Q: What does HSE06 give for CaO [No. 194]?
A: The calculated minimum direct band gap is 5.50 eV.
When CaO (NaCl type, Fm-3m) is measured, the smallest direct gap is 6.88 eV (single crystal, 2 K, direct gap at X point).

Task: estimate the r2SCAN result for Na2Nb2(P2O7)3 [No. 176].
Answer: static dielectric constant 8